## trigonal SrSbAsO₆ (space group P312)
DFT-r2SCAN results
remark: doubtful
hole eff. mass (directional harmonic avg.): 4.453 m₀

## SrCa2SSe2 (space group Immm)
r2SCAN+D3(BJ) results
hole eff. mass (directional harmonic avg.): 0.506 m₀

## In2Ga5N7 (space group R3m)
DFT (LDA) results
hole eff. mass (directional harmonic avg.): 0.366 m₀

## monoclinic Li₂HgSiS₃Se (space group Cm)
DFT-PBEsol results
remark: doubtful
hole eff. mass (directional harmonic avg.): 1.386 m₀

## monoclinic Sb₂Ti₄O₁₁ (space group C2/m)
AM05 results
remark: doubtful
hole eff. mass (directional harmonic avg.): 2.562 m₀

## monoclinic Sn₂GeSiO₈ (space group C2/m)
AM05 results
hole eff. mass (directional harmonic avg.): 1.378 m₀

## trigonal Mg₃Zn₃S₂Te₄ (space group P3m1)
mBJ results
hole eff. mass (directional harmonic avg.): 0.452 m₀

## orthorhombic K₂Mg₃GeP₄ (space group C222)
DFT-PBEsol results
remark: doubtful
hole eff. mass (directional harmonic avg.): 0.712 m₀

## rhombohedral FrRuF₆ (space group R3̄m)
r2SCAN+rVV10 results
remark: doubtful
hole eff. mass (directional harmonic avg.): 7.857 m₀

## Mg4ZnCdSe6 (space group P1)
DFT-PBEsol results
hole eff. mass (directional harmonic avg.): 0.403 m₀
GH: 16.51 GPa
aggregate Young's modulus Y (VRH): 44.65 GPa
largest normal-mode wavenumber at the simulation cell's Brillouin-zone center: 295.1 cm^-1
mixing enthalpy with respect to Cc Mg₂CdSe₃ and Cc Mg₂ZnSe₃: 2.272 meV/atom
νH: 0.353

## SrCaPb2TeSeS2 (space group Pm)
DFT (LDA) results
hole eff. mass (directional harmonic avg.): 0.291 m₀

## Ca3WO6 (space group C2/m)
DFT-r2SCAN results
remark: doubtful
hole eff. mass (directional harmonic avg.): 4.989 m₀

## monoclinic Cs₄HFBr₂ (space group P2/m)
DFT (LDA) results
hole eff. mass (directional harmonic avg.): 0.769 m₀

## triclinic CaZn₂Al₂Se₆ (space group P1)
DFT-PBEsol results
hole eff. mass (directional harmonic avg.): 1.102 m₀
GH: 15.68 GPa
aggregate Young's modulus Y (VRH): 41.03 GPa
νH: 0.309
isotropic aggregate VP: 3.707 km/s

## tetragonal Rb₂CdBr₄ (space group I4/mmm)
DFT-HSE06 results
remark: doubtful
hole eff. mass (directional harmonic avg.): 0.754 m₀

## Ba2GeO4 (space group Ama2)
DFT (LDA) results
remark: doubtful
hole eff. mass (directional harmonic avg.): 2.521 m₀

## monoclinic Sr₂Hf₃O₈ (space group C2/m)
DFT-PBEsol results
hole eff. mass (directional harmonic avg.): 2.548 m₀
GH: 50.15 GPa
aggregate Young's modulus Y (VRH): 131.7 GPa
largest normal-mode wavenumber at the simulation cell's Brillouin-zone center: 649.2 cm^-1
νH: 0.313
isotropic aggregate VP: 5.065 km/s

## TiSi4C5 (space group I-4)
BLYP results
remark: doubtful
hole eff. mass (directional harmonic avg.): 1.256 m₀

## monoclinic MgCd₂BeTe₄ (space group Pm)
DFT (LDA) results
hole eff. mass (directional harmonic avg.): 0.260 m₀

## Cs2Rb2AuI2Br (space group Cmmm)
WC results
hole eff. mass (directional harmonic avg.): 1.855 m₀
largest normal-mode wavenumber at the simulation cell's Brillouin-zone center: 98.54 cm^-1
mixing enthalpy with respect to Cmmm Cs₂Rb₂AuBr₃ and Cmmm Cs₂Rb₂AuI₃: 10.33 meV/atom

## monoclinic ZrHf₂S₂Se₄ (space group C2)
rVV10 results
hole eff. mass (directional harmonic avg.): 0.485 m₀

## trigonal Zn₈Te₇S (space group P3m1)
DFT-r2SCAN results
hole eff. mass (directional harmonic avg.): 0.286 m₀
largest normal-mode wavenumber at the simulation cell's Brillouin-zone center: 274.6 cm^-1
mixing enthalpy with respect to P63mc ZnS and P63mc ZnTe: 23.02 meV/atom

## rhombohedral Ba₂AuO₂Br (space group R3̄m)
r2SCAN+D3(BJ)-ATM results
remark: doubtful
hole eff. mass (directional harmonic avg.): 4.435 m₀

## Y2O2ClI (space group P4mm)
DFT-PBEsol results
remark: doubtful
hole eff. mass (directional harmonic avg.): 0.682 m₀